Simulation summary

At the DFT (PBEsol) level, ordered Mg0.75Cd0.25S (P-6m2, No. 187) shows a formation energy of -1.2 eV per atom.
At the DFT (PBEsol) level, WRuO4 (Cmmm, No. 65) (remark: doubtful: it includes the strain energy of another functional's geometry) shows a formation energy of -1.6 eV per atom.
According to rev-vdW-DF2, Ga3As2Sb (P2/m, No. 10) (remark: doubtful: it includes the strain energy of another functional's geometry) has a formation energy of 0.0 eV per atom.
According to DFT (PBEsol), GaP (Pa-3, No. 205) has a formation energy of -0.3 eV per atom. Experiment gives GaP (F-43m) a formation enthalpy of -24 kcal/mol (298 K).
At the PBEsol+D3(BJ) level, ZnIn2GeO6 (P-6m2, No. 187) shows a formation energy of -1.6 eV per atom.
According to DFT (PBE), AgInTe2 (R3m, No. 160) has a formation energy of -0.2 eV per atom. When AgInTe2 (I-42d) is measured, the formation enthalpy is -123 kJ/mol.
According to DFT (PBEsol), Rb2KTaO8 (I-42m, No. 121) has a formation energy of -1.5 eV per atom.
According to SevenNet-0 (machine-learned potential), ZrSi3O8 (P2/m, No. 10) has a formation energy of -2.7 eV per atom.